r2SCAN meta-GGA run on P63mc 4H-SiC with 1.56% substitution of C by Tl (7.6×10²⁰ cm⁻³), ordered neutral h-site dopants, 4 Si neighbors, undoped-host lattice (r2SCAN), site sym. 3m, w/o SOC (remark: not checked against measurements; another form is close in energy, and other methods may prefer it) finished: normalized valence-band group velocity (to the undoped band), corrected for dopant-superlattice folding, at the one-hole-per-dopant level = 0.93, fraction of spectral weight preserved in the unfolded valence band at the energy that one hole per impurity atom would reach = 83 %, share of the band on Tl in the valence band at the level that one hole per dopant would reach = 0.4 %, original-atom share of the valence band before doping at the one-hole-per-dopant level = 1.2 %